First-principles data

At the HSE06 hybrid DFT level, TaWSe$_{4}$ (space group Pmma) shows a density of electronic states g(E) within roughly 0.4 eV on either side of the Fermi level of 0.328 states/eV per atom.
At the SG4 level, a film, in (100) orientation, of CaMgPd (about 14 Å thick, with cadmium in place of the outermost magnesium) shows an electron work function of 3.79 eV.